Computed values

Calculations on rhombohedral NiPt2Ru3 [R3m] with PET-OMat-S (machine-learned potential) yield a second-order elastic constant C11 of 183.4 GPa, a second-order elastic constant C12 of 191.0 GPa, a second-order elastic constant C13 of 146.7 GPa, a second-order elastic constant C33 of 301.2 GPa and a second-order elastic constant C44 of 65.32 GPa.
With r2SCAN+D3(BJ), we obtain for triclinic C14H4S12 [P-1] (under biaxial strain of +1.2% in the (010) plane) a cell parameter a of 6.220 Å, a lattice constant b of 6.348 Å, a unit cell dimension c of 12.48 Å, a crystal density of 2.005 g/cc, an avg. NN distance r_NN of 1.438 Å and a minimum first-shell coordination distance d_min of H of 1.084 Å.
Calculations on Co4Sb4SeS3 [R3] (on the lattice of Ir4Sb4SeS3) with DFT-PBEsol yield a directional harmonic mean hole mass ⟨1/m_h*⟩⁻¹ of 0.563 mₑ.
Calculations on Ba2Au3Al4As [P-4m2] with HISS yield a density of electronic states g(E) within roughly 0.2 eV on either side of the Fermi level of 0.418 states/eV per atom.
Calculations on monoclinic C6H5FN2S2 [P21/c] with DD-r2SCANH yield a calculated E_g of 5.31 eV.
Calculations on LiHfPd2 [Fm-3m] with DFT-HSE06 yield a second-order elastic constant C44 of 26.89 GPa and a ν (Hill average) of 0.450.
With DFT-PBEsol, we obtain for NbCo2Sn [Fm-3m] a magnetization M of 0.41 Bohr magnetons per atom. Measurements on NbCo2Sn (Fm-3m) find a saturation moment per atom of 0.13 μB (L2_1).
Calculations on hexagonal AlAuB4 [P6/mmm] (external pressure of 12 GPa) with DFT-r2SCAN yield a ΔV/V_0 of -5.909 %.
Calculations on triclinic I4Li2Sn [P1] (P1 site ordering, fraction of unlike pairs = 38%) with HSE12 yield a calculated E_g of 2.40 eV.
With DFT-r2SCAN, we obtain for Cs2CaZn2S4 [C2/m] (+2% uniaxial strain along [010]) (remark: doubtful) a directional harmonic mean hole mass ⟨1/m_h*⟩⁻¹ of 1.000 mₑ.
With GW (G0W0@HSE06), we obtain for cubic AlCr [Fd-3m] (under biaxial strain of -1.5% in the (110) plane) a calculated E_g of 1.11 eV.
With mBEEF, we obtain for hexagonal HfTe2 [P63mc] (under biaxial strain of -1.6% in the (0001) plane) a calculated E_g of 0.00 eV.
Calculations on Fe3CoPd2 [C2/m] with EAM (force field) yield a minimum optical phonon frequency ω_min at the Γ point (imaginary modes negative) of 109.5 1/cm.
With PET-OMAD-S (machine-learned potential), we obtain for Rb3K2LiSb2 [R-3m] an arithmetic mean of the Voigt and Reuss shear moduli of 7.21 GPa, a VRH Young's modulus of 18.31 GPa, a second-order elastic constant C11 of 28.16 GPa, a second-order elastic constant C12 of 10.13 GPa, a second-order elastic constant C13 of 2.57 GPa and a second-order elastic constant C33 of 32.32 GPa.
Calculations on trigonal S4Se4TiZr3 [P3m1] (-0.5% uniaxial deformation along [1-100]) with HSEsol yield a calculated E_g of 0.78 eV.
Calculations on MnFe2Ni5 [Cmmm] with MEAM (force field) yield an atomic volume of 11.4 Å³/atom.